DFT-HSE06 gives BaSbTe$_{3}$ (space group P2$_{1}$2$_{1}$2$_{1}$) a calculated band-gap energy of 0.66 eV.

r2SCAN+rVV10 predicts that Y2(CN2)3 (space group R-3c) has a calculated band-gap energy of 4.38 eV.

DFT-HSE06 gives Ba$_{2}$GeSb$_{4}$S$_{10}$ (space group P4$_{2}$/mbc) a calculated band-gap energy of 1.85 eV.

DD-r2SCANH gives titanium nitride fluoride (space group Pmmn) a calculated band-gap energy of 1.81 eV.